{"formula": "K₂LiNaSe₄Zn₂", "sg": "C222", "xc": "LDA", "E_f [eV/atom]": -0.99}